bare W(110), C atom (bonded to 3 H and C) of intact adsorbed EtI, coverage 0.88 per nm² / r2SCAN ΔSCF on r2SCAN+rVV10 geometries (remark: not checked against measurements; at best metastable, as a reacted form is lower) / core-level C 1s binding-energy shift (relative to C bonded to 3 H and C in gaseous EtI, after adding the adsorbate-free surface's work function) -1.28 eV / initial-state part of the C 1s shift (relative to C bonded to 3 H and C in gaseous EtI, after adding the adsorbate-free surface's work function) 0.94 eV / final-state (screening) part of the C 1s shift (relative to C bonded to 3 H and C in gaseous EtI, after adding the adsorbate-free surface's work function) -2.22 eV
amorphous indium gallium zinc oxide with an atomic ratio of In:Ga:Zn = 1:2:1, Ga atom (bonded to 4 O; 3.53 Å from the defect) at an O vacancy holding one H (charge -1; as H on metal; the missing O was bonded to 2 In and 1 Ga; nearest metals Zn at 1.6 Å, Ga at 1.7 Å, In at 2.3 Å, In at 2.5 Å and In at 3.7 Å) / r2SCAN (remark: not checked against measurements; a learned potential made the glass; metals trap two of the electrons, and in HSE06 such forms are almost never as stable as charge +1; without the cell's charged background, about 0.2 eV higher per unit of positive charge; with the core hole its sign may differ) / initial-state Ga 1s binding-energy shift (relative to its element's mean in the defect-free film) 0.13 eV / initial-state Ga 1s binding-energy shift (relative to the same atom without the defect) 0.14 eV
anatase-phase TiO2 with 1 Er substituted for Ti and 1 H inserted interstitially in a cell of 16 formula units, most stable configuration found, fully relaxed, Pm symmetry, ideal anatase axes, a ≤ b / PBEsol (remark: not checked against measurements) / lattice constant a 3.790 Å / lattice constant b 3.793 Å / lattice constant c 9.715 Å / volume per formula unit 34.92 Å³ / largest deviation of a cell angle from 90° 0.4 degrees
hydroxylated ZnO (wurtzite) (0001), 5.6 bridging OH/nm^2, reaction OH* + NH3 → NH2* + H2O (surface group's replacement), 1.08 nm² supercell / r2SCAN+rVV10 (remark: the polar slab has an unscreened field; the product isn't quite the equation's) / length of the new Zn-N bond in the product 2.03 Å
amorphous In-Ga-Zn oxide (In:Ga:Zn = 1:1:4), nearest metal to an H on metal at an O vacancy holding one H (charge -1; with two electrons trapped on metals) / LAK on r2SCAN geometries (remark: such values missed their lab check; a learned potential made the glass; most sites may ionize in a larger cell; some sites include a lasting rearrangement of the glass; most sites are probably less stable than at charge +1) / size of the quadrupole coupling C_Q of ⁶⁷Zn (mean over 16 sites where that is Zn) 23.0 MHz / size of the quadrupole coupling C_Q of ⁶⁷Zn (lowest of 16 sites where that is Zn) 6.9 MHz / size of the quadrupole coupling C_Q of ⁶⁷Zn (highest of 16 sites where that is Zn) 51.0 MHz / scatter (1σ) of the size of the quadrupole coupling C_Q of ⁶⁷Zn (over 16 sites where that is Zn) 10.6 MHz / size of the quadrupole coupling C_Q of ⁶⁷Zn (mean over the 3 sites where it's bonded to 2 O and 1 H) 36.3 MHz / size of the quadrupole coupling C_Q of ⁶⁷Zn (mean over the 12 sites where it's bonded to 3 O and 1 H) 20.2 MHz
wurtzite GaN (P63mc), Mg on Ga's site next to Mn on Ga's site, charge -1, spin 2, about Cs symmetry / DD-PBE0 on HSE06 geometries / net spin on all the Ga atoms 0.11 electrons / net spin on all the Mg atoms 0.00 electrons / net spin on all the Mn atoms 3.76 electrons / net spin on all the N atoms 0.13 electrons
amorphous In-Ga oxide (In:Ga = 2:1), Ga atom (neighbours O at 1.83, 1.86, 1.87 and 1.89 Å; nearest metal Ga at 3.07 Å; 1.77 Å from the defect) at an O vacancy (charge +2; the missing O was bonded to 3 In and 1 Ga; nearest metals Ga at 1.8 Å, In at 2.1 Å, In at 2.1 Å, In at 2.6 Å and Ga at 3.8 Å) / LAK ΔSCF on r2SCAN geometries (remark: not checked against measurements; a learned potential made the glass; includes a lasting rearrangement of the glass; without the cell's charged background, about 0.2 eV higher per unit of positive charge) / core-level Ga 2p binding-energy shift (relative to its element's mean in the defect-free film) 0.03 eV
3.9 HCl nm⁻² on initially bare Si(111) with the (2×2) adatom–rest-atom reconstruction, reaction HCl(g) → HCl(surface, split or whole), 1.53 nm² supercell / r2SCAN+rVV10 (remark: this method missed its lab check on metals; a rebuilt layer, which a real surface needn't reach) / mean reaction energy (from zero up to this coverage) -2.74 eV / mean reaction energy (from 2.0 per nm² up to this coverage) -2.56 eV
thermal ALD of CuAl2 on Al/Cu-terminated θ-CuAl2(101) from Cu(hfac)2, then AlH3(N(CH3)3), doses: 10 Pa for 2 s then 100 Pa for 10 s, with 5 s purges, hfac: hexafluoroacetylacetonate / a mean-field microkinetic model on r2SCAN+rVV10//rev-vdW-DF2 (worse than guessing on published processes) (remark: this model missed its lab check; the precursor already loosens a ligand as it lands; the model has no sink for the precursor's carbon, so any that stays limits growth; saturation is unsure, as dense layers rebuild the surface; the cycles deposit an excess of the co-reactant's metal, with solid Al2O3 favoured; the co-reactant alone keeps depositing its own metal) / net Al growth per cycle (200 °C) 290000 atoms/nm² / net Cu growth per cycle (200 °C) 0.10 atoms/nm²
Al3Ni2 (P-3m1, no. 164), free-standing 0.61 nm diameter [10-10] nanowire, 15 atoms/cell, cell formula Al9Ni6 / r2SCAN (remark: not checked against measurements) / excess energy over the bulk crystal (0 K) 1.172 eV/atom / excess energy per nominal surface area (0 K) 2.12 J/m²
hydroxylated α-Al2O3(0001), with 15.3 bridging OH per nm², reaction O-H* + BEt3 → O-BEt2* + C2H6 (first ligand exchange), cell area 1.37 nm² / rev-vdW-DF2//r2SCAN+rVV10 (remark: r2SCAN+rVV10 missed its lab check on barriers; a higher saddle may lie on the way; other bonds change too) / activation barrier (from the adsorbed state) 1.53 eV / transition-state energy (relative to the separated reactants) 0.83 eV / reverse barrier (from the adsorbed products) 2.29 eV / overall barrier (largest rise from any state to a later one, desorption included) 1.53 eV
Al5Mo (R-3c, no. 167), vacancy–O complex (Vac_{Al}–O_{i}), vacancy on the 12c Al site, in a hole beside the vacant site / LAK + defect scattering theory (remark: not checked against measurements) / residual resistivity in the dilute limit (averaged over directions) 27.2 μΩ cm per at.%